{"compound": "Mg2Pd3Al2", "space_group": "R-3m", "method": "r²SCAN", "CIELAB lightness L*": 86, "a*": 2, "b* value": 10, "CIELAB chroma": 10}
{"compound": "Os2MnAl", "space_group": "Fm-3m", "method": "r²SCAN", "CIELAB lightness L*": 80, "a*": -1, "b* value": 0.00, "CIELAB chroma": 1}
{"compound": "Ag5TeSe2", "space_group": "I4/mmm", "method": "r2SCAN+rVV10", "CIELAB lightness L*": 63, "a*": 6, "b* value": -4, "CIELAB chroma": 7}
{"compound": "Nb6PtAu", "space_group": "Pm-3", "method": "r²SCAN", "CIELAB lightness L*": 84, "a*": -1, "b* value": -1, "CIELAB chroma": 2}